{"compound": "hexagonal lanthana", "system": "V_O–Zr_La center, defect charge: -2, total spin: 3/2, site: O, coordination: 4 La, mean distance: 2.39 Å, approx. point group: C3v", "method": "r2SCAN on HSE06 geometries", "sum of La atomic spin populations [electrons]": 1.79, "sum of O atomic spin populations [electrons]": 0.90, "sum of Zr atomic spin populations [electrons]": 0.32}